Simulation summary

Q: What does PBEsol give for a neutral H interstitial defect (H<sub>i</sub>) in Ba<sub>2</sub>VPO<sub>7</sub> (space group Cm, No. 8) (33-atom cell, from the pure elements)?
A: The E<sub>f</sub> is 0.57 eV.

Q: What does PBEsol give for neutral interstitial Au (Au<sub>i</sub>) in La-Au-Zn compound La<sub>3</sub>Au<sub>3</sub>Zn<sub>8</sub> (space group P-1, No. 2) (28-atom cell, from the pure elements)?
A: The E<sub>f</sub> is 0.82 eV.

Task: estimate the HSE06 result for the (11-20) facet of RbFeO<sub>6</sub>I (space group P312, No. 149) (5.0 Å film).
Answer: magnetic moment 0.44 Bohr magnetons per atom

Task: estimate the HSEsol result for the (0001) facet of Bi<sub>2</sub>Se<sub>3</sub> (dibismuth triselenide) (space group R-3c, No. 167) (9.7 Å film).
Answer: electron affinity χ 3.87 eV

Q: What does PBEsol give for K2YSbTe4 (space group P2/m)?
A: The calculated max. energy gap near E<sub>F</sub> is 1.251 eV and the calculated energy of the lowest unoccupied state relative to the highest occupied state is 1.251 eV.

Q: What does HSE06 give for a substitutional Mo impurity at the Nb site (Mo<sub>Nb</sub>) in Nb-Ni compound NbNi<sub>5</sub> (space group F-43m, No. 216) (1 in 4)?
A: The substitutional energy is 1.72 eV.

Task: estimate the LDA result for the (010) surface of SrPd2Al (space group Pmmn) (3.4 Å film).
Answer: γ<sub>surf</sub> 1.61 J/m2

Task: estimate the PBEsol result for a substitutional Al impurity at the Pt site (Al<sub>Pt</sub>) (11-fold site) in Pt<sub>2</sub>Si (diplatinum silicide) (space group P-62m, No. 189) (16.7% Al).
Answer: density of electronic states g(E) within roughly 0.4 eV on either side of the Fermi level 0.235 states/eV per atom

Q: What does HSE06 give for ordered Ga<sub>0.875</sub>Al<sub>0.125</sub>P<sub>0.75</sub>As<sub>0.25</sub> (space group Cmm2, No. 35)?
A: The calculated max. energy gap near E<sub>F</sub> is 2.066 eV and the calculated energy of the lowest unoccupied state relative to the highest occupied state is 2.066 eV.

Task: estimate the GFN1-xTB (tight binding) result for a substitutional As impurity at the Se site (As<sub>Se</sub>) (next to 3 W) in TaW<sub>3</sub>S<sub>4</sub>Se<sub>4</sub> (space group Pmm2, No. 25) (1 in 8).
Answer: density of electronic states g(E) within roughly 0.4 eV on either side of the Fermi level 0.498 states/eV per atom

Q: What does MACE-MPA-0 (machine-learned potential) give for a neutral Ru-on-Co antisite (next to 4 Co, 4 Ru and 4 Ta) in Ta2Ru3Co3 (space group P4mm) (32-atom cell, from the pure elements)?
A: The E<sub>f</sub> is 0.05 eV.

Q: What does r2SCAN give for a neutral Te monovacancy (V<sub>Te</sub>) (site 2 of 3) in Sc<sub>5</sub>SbTe<sub>5</sub> (space group P-1, No. 2) (33-atom cell)?
A: The density of electronic states g(E) within roughly 0.4 eV on either side of the Fermi level is 0.474 states/eV per atom.

Task: estimate the r2SCAN result for the (0 1 0) facet of Ba<sub>2</sub>GeBi<sub>2</sub> (space group C2/m, No. 12) (9.2 Å film).
Answer: average nearest-neighbor distance 2.988 angstrom, slab thickness between the outermost nuclei 7.155 angstrom and shortest interatomic contact 2.656 angstrom

Task: estimate the PET-MAD-S 1.6 (machine-learned potential) result for the lead cadmium sulfide Pb<sub>3</sub>CdS<sub>4</sub> (space group Pm-3m, No. 221).
Answer: volume per atom 25.3 Å^3/atom

Task: estimate the PBEsol result for InCuGa2O4 (space group P-6m2).
Answer: calculated E<sub>g</sub> 0.00 eV

Task: estimate the WC result for the (11-20) surface of Rb2RhF6 (space group P-3m1) (5.9 Å film) (remark: doubtful: the gap is so narrow that the bands may be crossed or inverted).
Answer: calculated E<sub>g</sub> 0.06 eV

Task: estimate the r2SCAN result for Ga substituting for In (site 1 of 3) in AuInBi (space group P3m1) (1 in 12).
Answer: substitutional energy 0.22 eV

Q: What does r2SCAN give for a neutral Fe monovacancy (v<sub>Fe</sub>) (4-fold site) in Ta-V-Fe compound TaV<sub>2</sub>Fe<sub>3</sub> (space group P4/mmm, No. 123) (24-atom cell) (remark: doubtful)?
A: The density of electronic states g(E) within roughly 0.4 eV on either side of the Fermi level is 0.870 states/eV per atom, the spin polarisation near the Fermi level is 17.05 %, the net spin magnetic moment per cell is 8.14 μB and the maximum local spin moment is 2.062 μB.

Task: estimate the r2SCAN result for a neutral Pd-on-Ir antisite in IrPdNi2Si2 (space group P4mm) (24-atom cell).
Answer: avg. 1NN radial relaxation around the defect (+ outward, − inward) 0.008 angstrom and largest atomic shift in the host crystal 0.047 angstrom

Q: What does MACE-MPA-0 (machine-learned potential) give for the (11-20) facet of cadmium mercury oxide Cd<sub>2</sub>HgO<sub>3</sub> (space group R-3m, No. 166) (3.4 Å film)?
A: The γ<sub>surf</sub> is 0.40 J/m2.

Q: What does WC give for the (1 1 0) facet of lithium palladium hydride LiPdH (space group P4/mmm, No. 123) (21.4 Å film)?
A: The vacuum work function is 3.45 eV.

Q: What does PET-MAD-S 1.6 (machine-learned potential) give for a neutral S vacancy in Ga2SSe2 (space group I41md) (30-atom cell, from the pure elements)?
A: The E<sub>f</sub> is 2.77 eV.

Q: What does PBEsol give for Ag<sub>2</sub>CdSiS<sub>3</sub>Se (space group Cm, No. 8)?
A: The formation enthalpy is -0.43 eV atom⁻¹.

Q: What does PBEsol give for the (11-20) facet of zirconium ruthenium aluminum carbide Zr<sub>4</sub>RuAlC<sub>2</sub> (space group P-6m2, No. 187) (8.1 Å film)?
A: The γ<sub>surf</sub> is 2.08 J/m2.